Simulation summary

At the LAK ΔSCF on r2SCAN geometries level, a Zn atom (neighbours O at 1.90, 2.11, 2.12, 2.14 and 2.18 Å; nearest metal Ga at 2.82 Å) in InGaZnO4 with an amorphous structure (defect-free, melt-quenched sample 2) (remark: not checked against measurements; a learned potential made the glass) shows a Zn 2p BE shift vs. mean Zn BE of the defect-free film of 0.03 eV.